Simulation summary

Compound & Symmetry & System & Theory & Remark & Result & experimental value \\
\hline
epsilon-Pu & Im$\bar{3}$m & - & HSE & not the ground state & density of states within about 0.2 eV of the Fermi energy 1.516 states/eV per atom; spin polarisation of the electronic states near the Fermi level 70.06 %; maximum local spin moment 5.316 μB & - \\
NaO$_2$Br & C2/c & - & GGA-PBEsol & without LO-TO splitting & maximum zone-center phonon frequency (no LO-TO splitting) 695 cm⁻¹ & - \\
Mn$_3$CuAl$_4$ & Pmmm & -1.2% biaxial strain parallel to (001) & r²SCAN & - & density of states within about 0.2 eV of the Fermi energy 0.530 states/eV per atom; spin polarisation of the electronic states near the Fermi level -38.51 %; maximum local spin moment 2.554 μB & - \\
K$_2$BaIrO$_4$ & I$\bar{4}$m2 & - & r2SCAN0 & - & maximum local spin moment 1.781 μB & - \\
ScSeCl & Pmmn & - & PET-OMAD-S+D3(BJ) (machine-learned potential) & - & lowest zone-center optical phonon frequency (negative if imaginary) 81.61 cm⁻¹ & - \\
CaPt$_2$Au$_4$ & I4/mmm & uniaxial strain ε = +2.4% along [110] & GGA-PBEsol & - & volume 18.3 A^3/atom & - \\
CaMn2O5 & Pmmn & +3% uniaxial strain along [001] & M06-SX & - & calculated lowest direct band-gap energy E$_{dir}$ 2.563 eV; maximum local spin moment 2.989 μB & - \\
Ti8Co3Cu5 & P4mm & - & mBEEF & - & net magnetization 0.23 Bohr magnetons per atom & - \\
CrMoP$_2$ & P$\bar{6}$m2 & P$\bar{6}$m2-ordered, unlike-pair fraction 6% & GGA-PBEsol & - & volume 13.1 A^3/atom & - \\
PdAgZnAl & P4$_2$/mmc & - & HSEsol & doubtful: it includes the strain energy of another functional's geometry & E − E(F$\bar{4}$3m ordering) 2.222 meV atom⁻¹ & - \\
K$_3$NaAu$_2$Sb$_2$ & Pm & - & GGA-PBEsol & - & lattice constant a 6.198 angstrom; cell length b 6.244 angstrom; c-axis lattice parameter 6.651 angstrom; theoretical density 5.213 g/cc; mean nearest-neighbour (NN) spacing 3.048 angstrom; conventional unit-cell parameter β 105.7 ° & - \\
sodium rhodium fluoride NaRhF6 & R-3, #148 & - & HSE & - & net magnetization 0.25 Bohr magnetons per atom & - \\
C$_{10}$H$_2$CuF$_{12}$O$_4$ & P$\bar{1}$ & under 4 GPa & optPBE-vdW & - & calculated band-gap energy 0.98 eV & - \\
Cd$_2$Hg$_4$S$_3$Se$_3$ & P3m1 & - & r²SCAN & - & lattice constant a 4.278 angstrom; c-axis lattice parameter 20.94 angstrom; theoretical density 6.808 g/cc; mean nearest-neighbour (NN) spacing 2.588 angstrom; d$_{min}$(Hg–first shell) 2.567 angstrom; maximum first-shell bond length around mercury 2.683 angstrom & - \\
MgCdY6In4 & P4/mmm & - & HSE12 & - & calculated band-gap energy 0.00 eV & - \\
87R-SiC & - & +2.4% biaxial strain parallel to (11$\bar{2}$0) & HSE & - & calculated lowest direct band-gap energy E$_{dir}$ 3.946 eV; energy relative to the unstrained structure 20.82 meV atom⁻¹; average of the two in-plane principal stresses (tension taken as positive) 13.06 GPa & unstrained SiC (cubic, F-43m): smallest direct gap 6.0 eV (300 K) \\